compound; space group; method; result
AgCu2Ca2; C2/c; r²SCAN; "shortest Cu–Cu bond length 2.44 Å; distance between the nearest copper and silver atoms 2.67 Å; distance between the nearest calcium and copper atoms 3.02 Å"
NpRaO3; Imma; r2SCAN+U; "distance between the nearest neptunium and oxygen atoms 2.25 Å; distance between the nearest radium and oxygen atoms 2.82 Å"
Cs5Np2F12; P-1; r2SCAN+U; "distance between the nearest neptunium and fluorine atoms 2.28 Å; distance between the nearest cesium and fluorine atoms 2.75 Å"
MnAgTlBr6; P312; r2SCAN+U+rVV10; "distance between the nearest manganese and bromine atoms 2.69 Å; distance between the nearest silver and bromine atoms 2.77 Å; distance between the nearest thallium and bromine atoms 2.82 Å"
Sr2YUO6; P21/c; r2SCAN+U; "distance between the nearest uranium and oxygen atoms 2.15 Å; distance between the nearest yttrium and oxygen atoms 2.26 Å; distance between the nearest strontium and oxygen atoms 2.50 Å"
TiZr2Si2; P4/mbm; r²SCAN; "shortest Si–Si bond length 2.44 Å; distance between the nearest titanium and silicon atoms 2.71 Å; distance between the nearest zirconium and silicon atoms 2.71 Å"
Ca3Li2N6; Pmma; r²SCAN; "shortest N–N bond length 1.30 Å; distance between the nearest lithium and nitrogen atoms 2.23 Å; distance between the nearest calcium and nitrogen atoms 2.40 Å"
AuMg11Ba; C2/m; r²SCAN; "distance between the nearest magnesium and gold atoms 2.84 Å; shortest Mg–Mg bond length 2.88 Å; distance between the nearest barium and magnesium atoms 3.68 Å"